{"formula": "lanthanum silver copper germanide (LaAgCuGe2)", "sg": "I-4m2, tetragonal", "case": "point defect Ag_Cu^0, 25-atom host supercell", "xc": "HISS", "electronic density of states near the Fermi level (within about 0.4 eV) [states/eV per atom]": 0.210}
{"formula": "Ca2IrGaO6", "sg": "C2/m", "xc": "MS0", "electronic density of states near the Fermi level (within about 0.4 eV) [states/eV per atom]": 0.360, "spin polarization near the Fermi level [%]": -62.29, "maximum local spin moment [μ_B]": 1.102}
{"formula": "Y8SbAs3Te4", "sg": "R-3m, rhombohedral", "xc": "DFT (LDA)", "electronic density of states near the Fermi level (within about 0.4 eV) [states/eV per atom]": 0.379}
{"formula": "RuCu4Al10", "sg": "I4/mmm", "case": "Ge substituting for Al (site 1 of 3), 1 in 20", "xc": "DFT (r2SCAN)", "electronic density of states near the Fermi level (within about 0.4 eV) [states/eV per atom]": 0.344}
{"formula": "tantalum indium selenide (Ta3In2Se6)", "sg": "R32, rhombohedral", "xc": "DFT (PBEsol)", "electronic density of states near the Fermi level (within about 0.4 eV) [states/eV per atom]": 0.328, "arithmetic mean of the Voigt and Reuss shear moduli [GPa]": 34.71, "Young's modulus (Voigt–Reuss–Hill average) [GPa]": 86.31, "second-order elastic constant C11 [GPa]": 131.3, "second-order elastic constant C12 [GPa]": 32.78, "second-order elastic constant C13 [GPa]": 24.23}
{"formula": "niobium manganese sulfide (Nb3MnS6)", "sg": "P6_322, hexagonal", "case": "point defect Cu_Mn, on 1 of 4 sublattice sites", "xc": "DFT (r2SCAN)", "electronic density of states near the Fermi level (within about 0.4 eV) [states/eV per atom]": 0.403, "spin polarization near the Fermi level [%]": 30.88, "total spin magnetic moment of the cell [μ_B]": 12.29, "maximum local spin moment [μ_B]": 4.246}
{"formula": "intermetallic LaScZn2", "sg": "P4/mmm, tetragonal", "case": "point defect Hf_La, on 1 of 8 sublattice sites", "xc": "DFT (r2SCAN)", "electronic density of states near the Fermi level (within about 0.4 eV) [states/eV per atom]": 0.855}
{"formula": "MoPtNi2", "sg": "Pnma", "case": "Al substituting for Pt, 1 in 8", "xc": "DFT (r2SCAN)", "electronic density of states near the Fermi level (within about 0.4 eV) [states/eV per atom]": 0.747}
{"formula": "AgNi5Te8", "sg": "I-4m2", "case": "neutral Ag-on-Te antisite (next to 4 Ni), 28-atom cell", "xc": "TM", "electronic density of states near the Fermi level (within about 0.4 eV) [states/eV per atom]": 0.590}
{"formula": "intermetallic Rh6NiPt", "sg": "Cmmm, orthorhombic", "xc": "DFT (LDA)", "electronic density of states near the Fermi level (within about 0.4 eV) [states/eV per atom]": 1.564, "maximum local spin moment [μ_B]": 0.000}
{"formula": "antiperovskite Ni3ZnC", "xc": "optB86b-vdW", "electronic density of states near the Fermi level (within about 0.4 eV) [states/eV per atom]": 0.703}
{"formula": "scandium silicide (Sc5Si3)", "sg": "I4/mcm, tetragonal", "xc": "hybrid DFT (HSE06)", "electronic density of states near the Fermi level (within about 0.4 eV) [states/eV per atom]": 0.657}
{"formula": "TaWMo2N4", "sg": "C2", "case": "neutral N interstitial, 24-atom cell", "xc": "DFT (PBEsol)", "electronic density of states near the Fermi level (within about 0.4 eV) [states/eV per atom]": 0.401}
{"formula": "barium tin bismuth oxide (Ba3Sn2BiO9)", "sg": "P-3m1, trigonal", "case": "point defect Bi_Sn^0, 30-atom host supercell", "xc": "DFT (r2SCAN)", "electronic density of states near the Fermi level (within about 0.4 eV) [states/eV per atom]": 0.081}
{"formula": "intermetallic Mg9In2Al", "sg": "P4/mmm, tetragonal", "case": "point defect Al_In^0, 48-atom host supercell", "xc": "hybrid DFT (HSE06)", "electronic density of states near the Fermi level (within about 0.4 eV) [states/eV per atom]": 0.352}
{"formula": "zirconium oxide (Zr4O)", "sg": "Pm-3m, cubic", "case": "point defect Va_Zr^0 (12-fold site), 40-atom host supercell", "xc": "DFT (PBEsol)", "electronic density of states near the Fermi level (within about 0.4 eV) [states/eV per atom]": 0.875}